DFT results

ZrCl₄/diamond(111) with 1 ML of H atop the surface C atoms, molecular adsorption, coverage 1.14 nm⁻²; rev-vdW-DF2//r²SCAN+rVV10 (remark: not checked against measurements); E_ads (negative for stable adsorption) -0.35 eV
AlH(CH₃)Cl adsorbed on Al/Cu-terminated θ-CuAl₂ (101) slab; r²SCAN+rVV10//rev-vdW-DF2 (remark: the same calculation in rev-vdW-DF2 missed its lab check); adsorption energy (negative values indicate binding) -1.64 eV; formation energy relative to Al(s), CH₄(g), HCl(g) and H₂(g) -1.59 eV
ZrCl4 adsorbed on hydroxylated α-Al2O3(0001), with 5.1 terminal OH and 5.1 bridging OH per nm², coverage 0.73 per nm², intact; r²SCAN+rVV10 (remark: not checked against measurements; a bond of the surface opens); E_ads (negative for stable adsorption) -2.06 eV
RhF₆ on the Si-terminated RhSi(011) surface (MnP type, axes b < a < c) with a precoverage of 12.6 H per nm², lateral cell area: 1.58 nm²; optB88-vdW//rev-vdW-DF2 (remark: the same calculation in rev-vdW-DF2 missed its lab check on clean surfaces; it may split as it lands); adsorption energy (negative values indicate binding) -5.41 eV; adsorption energy relative to that on the clean surface (positive = destabilized) 1.18 eV
CH₃ on Si-terminated C54 TiSi₂(111) with 5.9 preadsorbed I atoms per nm², lateral cell area: 1.36 nm²; optB88-vdW//rev-vdW-DF2 (remark: the same calculation in rev-vdW-DF2 missed its lab check on clean surfaces; the layer has a lower arrangement that the search missed); adsorption energy (negative values indicate binding) -2.06 eV; adsorption energy relative to that on the clean surface (positive = destabilized) 0.05 eV
H₂O on the Al/Rh-terminated (110) surface of RhAl at an initial Al(CH₃) coverage of 6.9 nm⁻², lateral cell area: 1.01 nm²; r²SCAN+rVV10//rev-vdW-DF2 (remark: the same calculation in rev-vdW-DF2 missed its lab check on clean surfaces); adsorption energy (negative values indicate binding) -0.18 eV
SiH2(NHtBu)2 adsorbed on fluorinated bixbyite In2O3(111), with 3.4 bridging F per nm², coverage 0.56 per nm², intact; ωB97M-V//r²SCAN+rVV10 (remark: not checked against measurements; at best metastable, as a reacted form is lower in r2SCAN+rVV10); E_ads (negative for stable adsorption) -2.10 eV
SiMe3(NMe2) adsorbed on Ge(110), with one H on each top Ge atom, coverage 0.74 per nm², intact; ωB97M-V//r²SCAN+rVV10 (remark: not checked against measurements); E_ads (negative for stable adsorption) -0.50 eV
SF₆ adsorbed on NH₂/NH₃-terminated GaN(0001), 3 NH₂ and 1 NH₃ per 4 top Ga atoms, molecular adsorption, coverage 0.95 nm⁻²; rev-vdW-DF2//r²SCAN+rVV10 (remark: not checked against measurements; the slab has an unscreened polarization field); E_ads (negative for stable adsorption) -0.17 eV
CO₂ on bare C-type (bixbyite) Y₂O₃(111), molecular adsorption, coverage 0.52 nm⁻²; HSE06-D3//r²SCAN+rVV10; E_ads (negative for stable adsorption) -1.80 eV
CH₂ adsorbed on α-cristobalite SiO₂(101) with a mixed termination of 2.4 trimethylsiloxy and 2.4 OH nm⁻², molecular adsorption, coverage 0.61 nm⁻²; HSE06-D3//r²SCAN+rVV10 (remark: not checked against measurements; distant slab atoms move, so it may depend on the cell's size; one of several forms of this termination; at best metastable, as a reacted form is lower in r2SCAN+rVV10); E_ads (negative for stable adsorption) -0.24 eV
dicobalt hexacarbonyl tert-butylacetylene adsorbed on Ir(111), with a quarter layer of O in fcc hollows (2×2), molecular adsorption, coverage 0.98 nm⁻²; vdW-DF2 (remark: not checked against measurements; at best metastable, as a reacted form is lower in r2SCAN+rVV10); E_ads (negative for stable adsorption) -0.24 eV
SiHCl₃ adsorbed on the Co/Si-terminated (100) surface of CoSi at an acetylacetonate precoverage of 2.6 nm⁻², 1.56 nm² cell, acac: acetylacetonate; RPBE//rev-vdW-DF2 (remark: the same calculation in rev-vdW-DF2 missed its lab check on clean surfaces); adsorption energy (negative values indicate binding) 0.20 eV
CH₃(ads) on Si-terminated t-MoSi₂(112) (Cl precoverage = 8.1 nm⁻²), lateral cell area: 1.24 nm²; optB88-vdW//rev-vdW-DF2 (remark: the same calculation in rev-vdW-DF2 missed its lab check on clean surfaces; the surface itself rearranges; the layer rearranges into a higher form than its reference, and a lower one may exist; the layer has a lower arrangement that the search missed; may include a further rebuilding of the surface); adsorption energy (negative values indicate binding) -1.96 eV; adsorption energy relative to that on the clean surface (positive = destabilized) 0.86 eV
CH3CH2CH3 adsorbed on Rh(100); optB88-vdW//rev-vdW-DF2 (remark: the same calculation in rev-vdW-DF2 missed its lab check); adsorption energy (negative values indicate binding) -0.51 eV; formation energy w.r.t. CH₄(g) + H₂(g) 0.83 eV
MgCp2 adsorbed on bare Pt (111), molecular adsorption, coverage 0.94 nm⁻²; r²SCAN+rVV10 (remark: this method missed its lab check; partly dissociated, with a bond stretched by over 18%); E_ads (negative for stable adsorption) -3.22 eV